With PET-OMat-S (machine-learned potential), we obtain for ordered Ga0.5Al0.5P (#115) (-0.8% equibiaxial strain in (110)) a V/N of 20.7 A^3/atom.
Calculations on YPdAg4 (F-43m) with r2SCAN+SOC yield a V/N of 18.8 A^3/atom.